With PBE, we obtain for the vanadium chromium rhenium boride V₂CrReB₄ in Pmm2, orthorhombic a bulk modulus of 304 GPa.